{"compound": "Hf(0001) on MgO(110) (rock salt structure)", "method": "r2SCAN+rVV10 with HSE06 band edges", "electron barrier height [eV]": 2.19}
{"compound": "Ba₀.₅Pb₀.₅Hf₀.₂₅Sn₀.₇₅O₃/LaScO₃ heterostructure on a (001) Ba₀.₅Pb₀.₅Hf₀.₂₅Sn₀.₇₅O₃ substrate", "method": "a dielectric-dependent hybrid + spin-orbit coupling", "valence band offset of the first layer with respect to the second layer [eV]": 0.0189, "calculated band gap of the first layer [eV]": 4.25, "calculated band gap of the second layer [eV]": 6.08}
{"compound": "YH₂(111) contact to MgCl₂(0001)", "method": "r2SCAN+rVV10 with HSE06 band edges", "remark": "this method failed a lab check: a barrier's change between two metals on one substrate", "electron barrier height [eV]": 0.275, "hole barrier height [eV]": 6.73}
{"compound": "β-Al0.25In0.25Ga1.5O3/β-Al0.25Ga1.75O3 on β-Al0.5Ga1.5O3(010)", "method": "a dielectric-dependent hybrid + spin-orbit coupling", "conduction band offset of the second layer with respect to the first layer [eV]": 0.274, "calculated band gap of the first layer [eV]": 5.06, "calculated band gap of the second layer [eV]": 5.38}
{"compound": "SrRuO₃(100) on top of LaGaO₃(100)", "method": "r2SCAN+rVV10", "remark": "this method failed a lab check: work of separation", "work per unit area to separate the interface into two free surfaces [J m-2]": 3.28}
{"compound": "Fm-3m NaBr(100) on Cmce Ba2PdF6(100)", "method": "r2SCAN+rVV10", "work per unit area to separate the interface into two free surfaces [J m-2]": 0.790, "minimum distance across the interface d_min [Å]": 2.14, "dipole potential step across the interface [eV]": -0.616}
{"compound": "fcc Co(111) contact to hexagonal BN(0001), fit 2", "method": "r2SCAN+rVV10 with HSE06 band edges", "remark": "this method failed a lab check: a barrier's change between two metals on one substrate", "electron barrier height [eV]": 2.73, "hole barrier height [eV]": 2.79}
{"compound": "P63/mmc Sr(0001) on P42/mnm V8N(100)", "method": "r2SCAN+rVV10", "work per unit area to separate the interface into two free surfaces [J m-2]": 2.04, "minimum distance across the interface d_min [Å]": 2.98, "work function difference (film minus the substrate) [eV]": -2.06}
{"compound": "Y2Pa3C7", "space_group": "I4/mmm", "method": "r2SCAN", "atomic volume [A^3/atom]": 15.2}
{"compound": "Gd on BeTe(001)", "method": "r2SCAN with HSE06 band edges", "remark": "this method failed a lab check: a barrier's change between two contacts on one III–V crystal; this method failed a lab check: a barrier's change between two nitrides or other such compounds on Si or Ge; 4f levels left out", "electron barrier height [eV]": 1.28, "hole barrier height [eV]": 1.13}
{"compound": "Hf₃Al₃C₅(0001) on top of ZnTe(110)", "method": "r2SCAN+rVV10", "minimum distance across the interface d_min [Å]": 2.42, "dipole potential step across the interface [eV]": -1.35}
{"compound": "LaH₂(111) on top of LiF(100)", "method": "r2SCAN+rVV10", "remark": "this method failed a lab check: work of separation", "work per unit area to separate the interface into two free surfaces [J m-2]": 0.333}
{"compound": "tetragonal Ti₄Ga₂N", "space_group": "P4/mmm, #123", "system": "(111) slab", "method": "r2SCAN", "E_surf [J m-2]": 1.80}
{"compound": "HgF₂(110) on top of CuBSe₂(101)", "method": "r2SCAN+rVV10", "work per unit area to separate the interface into two free surfaces [J m-2]": 1.13, "minimum distance across the interface d_min [Å]": 1.35, "dipole potential step across the interface [eV]": 0.611}
{"compound": "LiF(100)/YCuS₂(100) stack", "method": "r2SCAN+rVV10 with HSE06 band edges", "valence band offset of the film with respect to the substrate [eV]": -4.77, "conduction band offset of the film with respect to the substrate [eV]": 4.43}
{"compound": "OsSb₂(010) on top of RuSb₂(010), fit 3", "method": "r2SCAN+rVV10", "work per unit area to separate the interface into two free surfaces [J m-2]": 3.07, "minimum distance across the interface d_min [Å]": 2.64, "dipole potential step across the interface [eV]": 0.0208}